First-principles data

Q: What does DFT (LDA) give for Nb3WAl2B2 (P3m1)?
A: The volume per atom is 14.3 Å3/atom.